Calculated properties

cubic Ti3GaC (No. 221) was studied in DFT-PBEsol, where its formation energy equals -0.69 eV per atom. Nb2Sn3S6Se4 (P3m1) was studied in MACE-MPA-0 (machine-learned potential) (remark: doubtful: it includes the strain energy of another functional's geometry), where its formation energy equals -0.54 eV per atom. Within DFT-HSE06, tetragonal La2SiO2 (No. 139) is found to have a formation energy of -2.36 eV per atom. Within optPBE-vdW, orthorhombic PtCu3Al (No. 44) is found to have a formation energy of -0.34 eV per atom. Within rev-vdW-DF2, monoclinic CoBiS3 (No. 12) is found to have a formation energy of -0.40 eV per atom. trigonal Sn9Si2C (No. 156) was studied in MACE-MPA-0 (machine-learned potential), where its formation energy equals 0.33 eV per atom. Within SCAN+rVV10, tetragonal K5AuO2Se (No. 123) is found to have a formation energy of -1.27 eV per atom. V2WC2 (Cmc21) was studied in DFT-PBEsol, where its formation energy equals -0.39 eV per atom. Cr8Co6PdPt (P2/m) was studied in DFT-r2SCAN, where its formation energy equals 0.15 eV per atom. Within DFT-PBEsol, In4B2P3As3 (P3m1) is found to have a formation energy of 0.13 eV per atom. Within DFT (LDA), triclinic C14H4Br6N4 (No. 2) (remark: doubtful: it includes the strain energy of another functional's geometry) is found to have a formation energy of 0.01 eV per atom. monoclinic CuGeSiP3 (No. 8) (ordered, space group Cm, 57% unlike pairs) was studied in SOGGA11 (remark: doubtful: it includes the strain energy of another functional's geometry), where its formation energy equals -0.10 eV per atom. Within DFT-PBEsol, Tl2MnFCl3 (Immm) (remark: not the ground state) is found to have a formation energy of -1.27 eV per atom. C18H10I2N2 (P21/c) was studied in DFT (LDA) (remark: doubtful: it includes the strain energy of another functional's geometry), where its formation energy equals -0.03 eV per atom. tetragonal Ca4Sn3O10 (No. 139) was studied in DFT-HSE06, where its formation energy equals -2.29 eV per atom. hexagonal Hf5Sb4 (No. 193) was studied in DFT-HSE06, where its formation energy equals -0.54 eV per atom.